First-principles data

GeLiLuPt in F-43m was studied in optB86b-vdW, where its lowest optical phonon at the zone centre (negative if imaginary) equals 127.5 cm⁻¹. AgRuW<sub>2</sub> in P4/mmm was studied in PBEsol, where its lowest optical phonon at the zone centre (negative if imaginary) equals 98.75 cm⁻¹. Within PBEsol, Sr2AlSbO6 in Fm-3m is found to have a volume of 11.7 Å³ per atom. Al<sub>5</sub>AsN<sub>3</sub>P in R3m (pressure: 10 GPa) was studied in PBEsol, where its density of states within about 0.2 eV of the Fermi level equals 0.178 states/eV per atom.